DFT results

[ωB97M-V//ωB97X-D3(BJ)] gas-phase dissociation InMe2(PH3) → InMe(PH3) + CH3 (remark: not checked against measurements): BDE at 0 K = 1.19 eV
[rev-vdW-DF2//r2SCAN+rVV10] SiH3Cl adsorbed on the clean anatase TiO2(101) surface, molecular adsorption, coverage 0.86 nm⁻² (remark: not checked against measurements; at best metastable, as a reacted form is lower in r2SCAN+rVV10): E_ads (negative for stable adsorption) = -0.46 eV
[ωB97M-V/SMD//B3LYP-D4] aqueous cleavage of the Si-C bond of SiF-CH2 at a corner of the cage Si4(CH2)6, whose other corners bear H (a cluster model of SiC) by HF2⁻, with 3 extra explicit water molecules and 1 M etchant, via an associative route (remark: this method missed its lab check): relative electronic energy of the pre-reactive complex (separated reactants set to zero) = -26.0 kJ mol⁻¹, electronic energy of TS1 (Si–F bond formation) relative to the isolated reactants = 42.6 kJ mol⁻¹, adduct-intermediate electronic energy measured from the reactants at infinite separation = 36.7 kJ mol⁻¹, ΔE(TS2, Si–C cleavage + H transfer) vs. separated reactants = 104.5 kJ mol⁻¹, electronic energy change from the isolated reactants to the product complex = -96.6 kJ mol⁻¹
[transition-state theory on rev-vdW-DF2//r2SCAN+rVV10] a-Al2O3 with a surface OH coverage of 7.2 per nm², reaction Mo(MeCp)(CO)2(NO) → Mo(MeCp)(CO)(NO)* + CO (Mo(MeCp)(CO)2(NO) = dicarbonyl(methylcyclopentadienyl)(nitrosyl)molybdenum) at a full inhibitor layer of (dimethylamino)trimethylsilane (bound by SiMe3(NMe2) + H* → SiC3H9* + C2H7N; 2.7 per nm²), less one molecule per cell,, 1.11 nm² supercell, gas pressure 10 Pa (remark: not checked against measurements; from a constrained structure, not a true saddle; one patch of a glass that a learned potential made; the slab has a lower form; the true top may be higher; with estimated vibrations): log10 of the net rate per site in s⁻¹ at 150 °C, ignoring competing reactions = -5.0, log10 of the net rate per site in s⁻¹ at 250 °C, ignoring competing reactions = -4.6, log10 of the net rate per site in s⁻¹ at 350 °C, ignoring competing reactions = -4.2
[r2SCAN on PBEsol geometries] Ta2N (P-3m1), randomly placed Al atoms on Ta sites, 6.1 per 100 lattice sites, or 9% of the Ta sites: approx. Ta share of PDOS(E_F) = 94 %, approx. N share of PDOS(E_F) = 6 %, approx. Al share of PDOS(E_F) = 0.0 %
[PBEsol ΔSCF on r2SCAN+rVV10 geometries] amorphous SiO2 with 4.1 OH per nm², Si atom (in SiH2; bonded to 2 H, and to 2 O of the surface) of the adsorbed product of the step O-H* + O-SiH2I* → (O)2SiH2* + HI (earlier: SiH2I2 binds at O-H and loses I as HI), coverage 0.69 per nm² (remark: its lab check passed, but had no case like this; one small patch, and a learned potential made the glass; the surface is metastable, as it has a lower form; the product may have lower forms): binding energy E_b of the silicon 2p3/2 level with respect to the vacuum level of the surface without adsorbates (calibrated to one measured line) = 108.06 eV, Si 2p3/2 chemical shift referenced to the substrate's own Si 2p3/2 line = -0.53 eV
[r2SCAN+rVV10] polar orthorhombic (Pca21) HfO2 with Sr on 3.12% of the cation sites and compensating vacancies on 1.56% of the O sites, (111) film at -2% biaxial strain, one quasi-random Hf31SrO63 cell, uniform polarization reversal through the tetragonal structure (remark: this method missed its lab check; the tetragonal structure is distorted; real films switch at far lower fields): forward intrinsic coercive field (maximum-slope estimate from the switching path) = 17.9 MV/cm, intrinsic E_c from the steepest slope of the path (backward) = 9.3 MV/cm
[optB88-vdW//rev-vdW-DF2] the reaction Hf(N(CH3)2)2(NH)* → Hf(HN(CH3)2)(N(CH3)2)N* on Hf/N-terminated HfN(100) (remark: the same calculation in rev-vdW-DF2 missed its lab check; the program warned about an electronic state): reaction barrier measured from the adsorbed reactant = 1.92 eV
[BEEF-vdW on rescaled rev-vdW-DF2 geometries] F substituting for one Nb atom at a depth of 2.2 Å in Nb(110), fluorine relaxes away from the ideal site (remark: the same calculation in rev-vdW-DF2 missed its lab check on pure metals): formation energy of substitutional F on the Nb site relative to HF(g) − 1/2 H2(g) and Nb(s) = 2.17 eV, E_seg (vs. equivalent site 4.6 Å deep, negative when this site is preferred) = 0.19 eV
[ωB97M-V with measured sublimation enthalpies] reaction MoO2Br2(g) + 3 SiH4(g) → Mo(s) + SiBr2(g) + 2 SiH3OH(g) + 2 H2(g) (remark: this method missed its lab check): enthalpy of reaction at 298 K = -2.62 eV
[PBEsol] β-Si3N4(0001) functionalized with NH2 at 6.0/nm² and NH at 6.0/nm², band of the scissor of NH2 bonded to Mo (one mode per cell) at the reacting site after the step N-MoCl4* + NH3 → N-MoCl3(NH2)* + HCl (earlier: MoCl5 binds at N-H and loses Cl as HCl; one surface proton had also moved), cell area 1.5 nm² (remark: such values missed their lab check in r2SCAN+rVV10; the product may have lower forms): band position (harmonic approximation) = 1440 cm^-1
[HSE06 on r2SCAN+rVV10 geometries] Ba-doped tetragonal (P42/nmc) Hf0.5Zr0.5O2 with Ba on 3.12% of cation sites and compensating vacancies on 1.56% of O sites, in-plane lattice fixed to the polar phase's (111) plane at +2% biaxial strain, most stable orientation of this phase, one Zr16Hf15BaO63 special quasirandom structure (remark: not checked against measurements; the tetragonal cell is distorted, and is tetragonal only on average): theoretical band-gap energy (counting any defect levels) = 5.4 eV